{"formula": "GaZn2Ti9", "sg": "#123", "xc": "r²SCAN", "magnetization M [μB/atom]": 0.00}
{"formula": "CeKRb2Cl6", "sg": "#14", "xc": "r2SCAN+U", "magnetization M [μB/atom]": 0.10}
{"formula": "IrAg3Br7", "sg": "#8", "xc": "r2SCAN+rVV10", "magnetization M [μB/atom]": 0.09}
{"formula": "EuB2F8", "sg": "#12", "xc": "r²SCAN", "magnetization M [μB/atom]": 0.64}
{"formula": "Mn3P4O14", "sg": "#1", "xc": "r2SCAN+U", "magnetization M [μB/atom]": 0.62}
{"formula": "VAgSb", "sg": "P4/nmm", "xc": "r²SCAN", "magnetization M [μB/atom]": 0.00}
{"formula": "RuNi4Nb", "sg": "#216", "xc": "r²SCAN", "magnetization M [μB/atom]": 0.36}
{"formula": "GaPt2Ba5O11", "sg": "#62", "xc": "r²SCAN", "magnetization M [μB/atom]": 0.05}
{"formula": "TlAg2CrCl8", "sg": "P2/m", "xc": "r2SCAN+U+rVV10", "magnetization M [μB/atom]": 0.00}
{"formula": "Ta4Nb2Fe7", "sg": "R-3m", "xc": "r²SCAN", "magnetization M [μB/atom]": 0.00}
{"formula": "W2Mn2Ca3O12", "sg": "#1", "xc": "r2SCAN+U", "magnetization M [μB/atom]": 0.00}
{"formula": "In16Co3La4", "sg": "#123", "xc": "r²SCAN", "magnetization M [μB/atom]": 0.00}